Simulation summary

According to PBE+D3(BJ), HfSn3S8 in P2/m (+1% biaxial strain in the (001) plane) has a largest Sn–ligand distance in the first coordination shell of 2.630 Å and a perpendicular strain ε⊥ along the (001) normal of -0.760 %.

At the DFT-PBE level, ordered Sn₀.₁₂₅Ge₀.₈₇₅ in No. 25 (+1.6% (001) biaxial strain) shows a largest Sn–ligand distance in the first coordination shell of 2.827 Å and a perpendicular strain ε⊥ along the (001) normal of -0.794 %.

According to DFT-PBE, Ag3Cu3Sn2 in Pmm2 has a largest Sn–ligand distance in the first coordination shell of 3.039 Å.

At the PBE+D3(BJ) level, S2 Se2 Sn1 Ti1 in No. 10 (-1% (100) biaxial strain) shows a largest Sn–ligand distance in the first coordination shell of 2.713 Å and a perpendicular strain ε⊥ along the (100) normal of 1.224 %.